Computed values

Within r2SCAN molecular dynamics, the recoil ejection of MoCl from the surface of one-layer MoS2 with 2.9 S atoms per nm² replaced by Cl (kick along the outward normal to the group MoCl as a whole with ligands that it shared with its neighbours, which has 4 Mo-S, 1 Mo-Cl and 2 Cl-Mo bonds to the surface and whose Mo lies 1.90 Å below the highest atom, 1.40 nm² cell at 0 K, one trajectory after a recoil of 14.76 eV, the departing fragment being the kicked atoms with any ligands that hung on them, less any that have broken away) is found to have a kinetic energy of the departing fragment along the normal (at 125.67 fs) of 2.53 eV, a kinetic energy of the departing fragment along the normal (at 151.87 fs) of 1.87 eV, a kinetic energy of the departing fragment along the normal (at 183.35 fs) of 1.26 eV, a kinetic energy of the departing fragment along the normal (at 230.36 fs) of 0.41 eV, a kinetic energy of the departing fragment along the normal (at 287.92 fs) of 0.60 eV and a kinetic energy of the departing fragment along the normal (at 351.61 fs) of 0.42 eV.